Computed values

An O atom (bonded to 3 In; 3.99 Å from the defect) at an O vacancy holding two H (charge 0; as two H on metals; the missing O was bonded to 1 In and 3 Zn; nearest metals Zn at 1.9 Å, Zn at 2.1 Å, In at 2.1 Å, Zn at 2.8 Å and Zn at 3.3 Å) in non-crystalline In–Ga–Zn oxide with [In]:[Ga]:[Zn] = 3:1:1 was studied in HSE06 on r2SCAN geometries (remark: such values missed their lab check; a learned potential made the glass), where its quadrupole coupling C_Q of ¹⁷O equals 5.59 MHz.

Within r2SCAN-D4/SMD//B3LYP-D4, aqueous-phase Si–Br cleavage through HF attack on a Si(SiH3)3–Br cluster representing silicon after halogen etching (3 additional explicit water molecules, 1 M etchant, associative mechanism) (remark: this method missed its lab check; the change with temperature is unreliable; rough, as its top isn't a saddle) is found to have a log10 of the Eyring rate per bond in s⁻¹ (80 °C, 1 mol/L of etchant) of 5.2.

AlMeCl2 adsorbed on bare Co(0001) (coverage 1.19 per nm², reacted: split into AlCH3 (on Co) and 2 × Cl (on Co), 2 Al-Cl bonds opened) was studied in r2SCAN+rVV10 (remark: this method missed its lab check; counts from the monomer, though the vapour can be largely dimers), where its reactive adsorption energy from the gas (negative if exothermic) equals -2.45 eV.

Within r2SCAN+rVV10, Cl on an outer site of N in free-standing monolayer MoSi2N4 is found to have a most stable charge with Fermi level in mid gap of 0.00 e.

Within detailed balance with unit sticking on RPBE//rev-vdW-DF2, AlH(CH3)2 adsorbed on the Al-terminated RuAl(100) surface (remark: the same calculation in rev-vdW-DF2 missed its lab check on binding energies) is found to have a log10 of the desorption rate constant in s⁻¹ (200 °C) of 5.8, a log10 of the desorption rate constant in s⁻¹ (300 °C) of 8.0 and a log10 of the desorption rate constant in s⁻¹ (400 °C) of 9.5.

Within HSE06 on r2SCAN geometries, an In atom (bonded to 6 O; 3.63 Å from the defect) at an O vacancy (charge 0; the missing O was bonded to 3 In; nearest metals In at 1.8 Å, In at 2.0 Å, In at 2.0 Å, Ga at 3.2 Å and In at 3.6 Å) in amorphous In-Ga mixed oxide with a molar In-to-Ga ratio of 1:1 (remark: such values missed their lab check, which had only other elements; a learned potential made the glass) is found to have a quadrupole coupling C_Q of ¹¹⁵In of -424 MHz.

Within r2SCAN+rVV10, the reaction HfCl4 → HfCl3* + Cl* on pristine (100) surface of TiN (surface cell area 1.16 nm²) is found to have a Hf-Cl distance at the transition state (a bond that the reaction breaks) of 3.93 Å, a lower bound on the transition state's imaginary frequency of 75 cm-1 and a zero-point correction to the transition-state energy (relative to the separated reactants) of 0.02 eV.

Within r2SCAN-D4//PBE0-D3(BJ), the gas-phase reaction V(NEtMe)4 + HF → VF(NEtMe)3 + HNEtMe (remark: not checked against measurements) is found to have a reaction enthalpy at 298 K of -85.1 kJ/mol.

Within optB88-vdW//rev-vdW-DF2, CH2CH2CH2C(a) → CHCH2CH2C(a) + H(a) on the Ir(211) facet (remark: the same calculation in rev-vdW-DF2 missed its lab check) is found to have an activation barrier from the adsorbed reactant of 0.28 eV.

Within r2SCAN+rVV10//rev-vdW-DF2, ScSi(131) [Cmcm, orthorhombic] (outer planes as cut: Sc/Sc/Si2/Sc at depths of 0.0/1.4/1.7/2.1 Å, axes: 4.0 × 9.9 × 3.7 Å) (remark: not checked against measurements) is found to have a surface energy (at mid-range chemical potentials) of 2.21 J/m².

the gas-phase dissociation ReCl2 → ReCl + Cl was studied in B2GP-PLYP-D3(BJ)//ωB97X-D3(BJ) (remark: not checked against measurements; includes a large, rough spin-orbit shift; a ground state's spin is unsure), where its bond dissociation energy at 0 K equals 4.39 eV.

H in an interstitial position adjacent to interstitial O (H_i–O_i) in InGaZnO4 [P2/m, monoclinic] (Ga and Zn ordered in rows, charge -1, C1 but nearly Cs symmetry, local vibrational mode: the 4th highest of 4 found about its light atoms) was studied in r²SCAN (remark: its lab check passed, but had no case like this; the defect has a further local mode, which wasn't calculated), where its isotope shift of the harmonic wavenumber (¹⁸O in place of ¹⁶O at the defect's O) equals -3.4 cm-1.

zinc blende Al0.75Sc0.25N with Ca on 4.17% of the cation sites and Zr on 4.17% of the cation sites (stress-free, one quasi-random Al32Sc12Zr2Ca2N48 cell) was studied in r2SCAN+rVV10 (remark: not checked against measurements), where its lattice constant a equals 4.550 Å.

Within r2SCAN-D4//ωB97X-D3(BJ), the gas-phase ion-pair formation e⁻ + SiCl3(OiPr) → SiCl3⁻ + OiPr⁺ (rearranged) + e⁻ (remark: not checked against measurements) is found to have a thermochemical threshold energy at 0 K of 7.76 eV.

Within RPBE ΔSCF on r2SCAN+rVV10 geometries, a surface Mo atom (bonded to 10 Mo, and to O and C of the adsorbate; 0.1 Å above the adsorbate-free surface's top heavy atom) beside the adsorbed product of the step Cu(acac)2 → Cu(acac)* + acac* on adsorbate-free Mo(110) (surface coverage 0.89 nm⁻²) (remark: its lab check passed, but had no case like this; the product may have lower forms) is found to have a core-level Mo 3d5/2 binding energy (from the Fermi level, calibrated to one measured line) of 227.89 eV and a core-level Mo 3d5/2 binding-energy shift (relative to the substrate's own line) of -0.01 eV.

The reaction W(CO)6 → W(CO)5* + CO at a full inhibitor layer of aniline (bound by aniline + OH* → C6H6N* + H2O; 4.5 per nm²) on amorphous Al2O3 with 7.2 OH per nm² (1.11 nm² cell, gas at 10 Pa) was studied in transition-state theory on ωB97M-V//r2SCAN+rVV10 (remark: not checked against measurements; from a constrained structure, not a true saddle; one patch of a glass that a learned potential made; the slab has a lower form; with estimated vibrations), where its log10 of the rate constant of the reaction from the adsorbed state in s⁻¹ (250 °C) equals -56.6.

Within GGA-PBEsol, the band of the O-H stretch of OH bonded to two Hf (4 modes per cell) at the reacting site before the step O-H* + HfCl4 → O-HfCl3* + HCl on hydroxylated monoclinic HfO2(001), with 7.6 bridging OH per nm² (1.1 nm² cell) (remark: not checked against measurements; rough, from few k-points) is found to have an infrared intensity (per cell, summed over both in-plane directions) of 260 km/mol.

Substitutional O on the C site adjacent to a vacant C site (OC–VC) in 4H-SiC (4H polytype, charge -1, spin 1/2, on the hexagonal site of C and the quasi-cubic site of C, about Cs symmetry, nucleus: Si with 3 C at 1.90 to 1.97 Å and 1 Si at 2.42 Å, 2.42 Å from the atom with the most spin, mean of 2 alike) was studied in PBEsol on HSE06 geometries (remark: the isotropic part lacks core polarization), where its isotropic ²⁹Si hyperfine coupling a equals -75.5 MHz and its axial ²⁹Si hyperfine coupling b (A∥ = a + 2b) equals -8.03 MHz.

the aqueous conversion of [Mg(C2H4O7P2)(H2O)4]²⁻ (octahedral, singlet, ligand bound by 2 phosphoryl O, protonated at alcohol O) to [Mg(C2H4O7P2)(H2O)3]²⁻ (square pyramidal, singlet, ligand bound by 2 phosphoryl O, protonated at alcohol O) (balanced by liquid water; ligand, in any protonation state: 1-hydroxyethane-1,1-diphosphonate) was studied in LC-ωPBE-D3(BJ)/SMD//B3LYP-D4 with no outer waters (remark: not checked against measurements), where its standard Gibbs energy change at 25 °C equals 7.1 kJ/mol.

Within HSE06-D3(BJ)//r2SCAN+rVV10 with a ωB97M-V cluster correction, the etch step (*Ge)2(*GeH)GeF + HF(g) + NH3(g) → (*Ge)2GeF2 + *GeH2 + NH3(g) (HF breaking the Ge-Ge dimer bond, with NH3 as the proton's relay) on Ge(100)-(2×1), with one H on each dimer atom (1.28 nm² cell) (remark: not checked against measurements) is found to have a co-adsorption energy of both molecules before reaction (negative if bound) of -0.97 eV, a reaction energy (from the separated reactants to the separated products) of -0.65 eV, a reaction energy (from the separated reactants to the adsorbed products, before desorption) of -0.91 eV and a desorption energy of the gaseous product of 0.26 eV.

Within RPBE on r2SCAN geometries, Al vacancy hopping in Ta2AlC [P63/mmc, hexagonal] (host-atom diffusion) (remark: the same calculation in r2SCAN missed its lab check; diffusion in real samples may be far faster) is found to have an activation energy of diffusion with equilibrium vacancies (against bulk Al) of 3.35 eV.

Within ωB97M-V//ωB97X-D3(BJ), gaseous RuO2Cl2 (name: dichlorodioxoruthenium) is found to have a Ru 4d share of the orbital emptied by vertical ionization of 45 %, a Cl 3p share of the orbital emptied by vertical ionization of 36 %, a O 2p share of the orbital emptied by vertical ionization of 18 % and a root-mean-square radius of the orbital emptied by vertical ionization of 1.7 Å.

Within RPBE//rev-vdW-DF2, the reaction cyclo[CH2CHCHCHCHCH]* → C6H6* + H* on Ru(0001) (remark: not checked against measurements) is found to have a reaction energy (each species adsorbed separately) of -0.48 eV.

Within ωB97M-V//ωB97X-D3(BJ), gaseous LaCl(NHMe) (name: chloro(methylamido)lanthanum) (remark: not checked against measurements) is found to have an adiabatic ionization energy of 5.19 eV.

Within rev-vdW-DF2//r2SCAN+rVV10, the reaction InCl3(en)* + 3 H* (on O) → In vacancy holding 3 H + InCl3(en)(g) (en = ethylenediamine) at a top In atom (originally bonded to 5 O) on bare bixbyite In2O3(111) (1.78 nm² cell) (remark: not checked against measurements; a state may be metastable; the last uptake includes an O atom's return to its site) is found to have a desorption energy of the etch product of 3.14 eV.

The etch step NF3(g) → F (on 1 Pt) + NF2 (on 1 Pt) (NF3 breaking its N-F bond) on clean (111) surface of platinum (1.07 nm² supercell) was studied in r2SCAN+rVV10 (remark: its electronic state is in doubt), where its F-N distance at the transition state (a bond that the reaction breaks) equals 1.67 Å and its lower bound on the transition state's imaginary frequency equals 280 cm-1.

Within HSE06, Hf-site Se in free-standing 1T-HfSe2 single layer is found to have a most stable charge with Fermi level in mid gap of 0.00 e and an only stable charge of 0.00 e.

the reaction [Zr(OH)4(H2O)2] + C2H5NO2 ⇌ [Zr(C2H4NO2)(OH)3(H2O)] + 2 H2O in aqueous solution (ligand, in any protonation state: glycinate) was studied in ωB97M-V/SMD//B3LYP-D4 with 12 explicit outer waters (remark: not checked against measurements, and ωB97M-V/SMD's mean absolute error on binding constants is 1.8 log units), where its log10 of the equilibrium constant at 25 °C equals 1.4 and its standard Gibbs energy of reaction at 25 °C equals -8.2 kJ/mol.

Within rev-vdW-DF2//r2SCAN+rVV10, the reaction HF(g) → HF(surface, split or whole) on GaN(0001), with OH on three in four of the top Ga atoms and H2O on the rest, after adsorbing 1.0 HF per nm² (1.05 nm² cell) (remark: not checked against measurements; the polar slab has an unscreened field; the starting surface has a lower form) is found to have a mean reaction energy (from zero up to this coverage) of -1.18 eV.

The reaction Mo(CO)6 → Mo(CO)5* + CO at a full inhibitor layer of (dimethylamino)trimethylsilane (bound by SiMe3(NMe2) + H* → SiC3H9* + C2H7N; 2.8 per nm²), less one molecule per cell, on amorphous SiO2 with 4.1 OH/nm² (1.45 nm² surface unit cell, gas-phase pressure of 10 Pa) was studied in transition-state theory on r2SCAN+rVV10 (remark: not checked against measurements; one patch of a glass that a learned potential made; the slab has a lower form; with estimated vibrations), where its Arrhenius activation energy of the reaction from the adsorbed state (250 °C) equals 1.39 eV, its log10 of the prefactor of the reaction from the adsorbed state in s⁻¹ (250 °C) equals 12.8, its log10 of the rate constant of the reaction from the adsorbed state in s⁻¹ (250 °C) equals -0.6, its log10 of the reverse rate constant in s⁻¹ (250 °C) equals 9.6, its Arrhenius activation energy of desorption of the gaseous product (250 °C) equals 0.09 eV and its log10 of the prefactor of desorption of the gaseous product in s⁻¹ (250 °C) equals 13.5.

the reaction RhCl(PF3)2* → RhCl(PF3)* + PF3* on Rh(111) precovered with 6.4 Cl per nm² (1.57 nm² cell) was studied in harmonic transition-state theory on RPBE//rev-vdW-DF2 (remark: the saddle has no imaginary mode on a rigid slab; any barrier to entering the layer is left out; the saddle is mainly another motion than the bond's breaking; may be too fast, as any rise to the separated fragments isn't counted), where its log10 of the reaction probability per collision from the gas (300 °C, if the layer doesn't block it) equals -18.3.

gaseous W(N2) (name: (dinitrogen)tungsten) was studied in CCSD(T)//ωB97X-D3(BJ) (remark: not checked against measurements; a ground state's spin is unsure), where its adiabatic electron affinity equals 1.05 eV and its anion vertical detachment energy equals 1.11 eV.